Simulation summary

| Compound | Symmetry | System | expt. | Method | Remark | Result |
|---|---|---|---|---|---|---|
| K3B2TaNb2O12 | Amm2, no. 38 | - | - | r2SCAN | - | K3B2Ta3O12–K3B2Nb3O12 mixing energy (P-62m endmembers as reference) 0.017 meV per atom |
| β-Si3N4 (0001) surface | - | thickness t = 7.3 Å | Si3N4 (amorphous): electron affinity = 2.1 eV | r2SCAN | - | electron affinity χ 3.64 eV |
| Al2PSb (11-20) surface | R3m, no. 160 | thickness t = 12.4 Å | - | PBE | - | electron affinity χ 4.24 eV |
| Ni2PAs | P-6m2 | (11-20) surface, 5.2 Å film | - | r2SCAN | - | near-Fermi-level density of states (DOS, window half-width ≈ 0.2 eV) 0.607 states/eV per atom |
| face-centered cubic Ru | - | - | - | PBEsol | - | near-Fermi-level density of states (DOS, window half-width ≈ 0.2 eV) 1.053 states/eV per atom; average Fermi velocity 6.916 10⁵ m/s |
| MoW4 (010) surface | Fmmm, no. 69 | thickness t = 4.5 Å | - | r2SCAN | - | electron work function 4.62 eV |
| InTe | P63/mmc, no. 194 | nanosheet, number of layers: 3 | - | PBE+D3(BJ) | - | cleavage energy 0.30 J m⁻² |
| Zr3Hf (0001) surface | P63/mmc, no. 194 | thickness t = 5.1 Å | - | revPBE | - | near-Fermi-level density of states (DOS, window half-width ≈ 0.2 eV) 1.634 states/eV per atom |
| alpha-SnO | P4/nmm, no. 129 | nanosheet, number of layers: 4 | SnO (P4/nmm): electron affinity = 3.8 eV (printed film about 4 nm thick, UPS) | LDA | - | electron affinity χ 4.07 eV |
| PdIr4 (100) surface | C2/m, no. 12 | thickness t = 7.9 Å | - | PBE | - | surface energy γ 2.46 J m⁻² |
| Al2InSb3 | P3m1, no. 156 | - | - | HSE06@PBE | - | calculated minimum direct band gap 1.269 eV |
| SnSiO4 (100) surface | P-421m, no. 113 | thickness t = 4.4 Å | - | LDA | - | electron affinity χ 5.58 eV |
| In2ScSbSe3Te3 | Imm2 | - | - | PET-OMat-S (machine-learned potential) | doubtful: the cell and its end members may not have kept one structure | In2Sb2Se3Te3–In2Sc2Se3Te3 mixing energy (Imm2 endmembers as reference) 9.206 meV per atom |
| Al3PAs2 | I-4m2, no. 119 | neutral Al monovacancy (next to 4 As), 30 atoms per supercell | - | RPBE | doubtful: the moment doesn't fit the electron count, so bands are partly filled on this k-mesh | total spin magnetic moment of the cell 2.856 Bohr magnetons; largest single-site spin moment (m_max) 0.235 Bohr magnetons |
| InRbS2 | I4/mcm, no. 140 | neutral In self-interstitial, 32 atoms per supercell | - | r2SCAN | - | calculated largest energy gap near the Fermi level 1.514 eV; calculated energy separation between the highest filled and lowest empty states 0.000 eV |
| GaRbF4 | - | thin film exposing the (100) face, thickness ≈ 7 Å, indices referred to the ordered cell | - | HSE06@PBE | - | calculated electronic band gap 7.80 eV |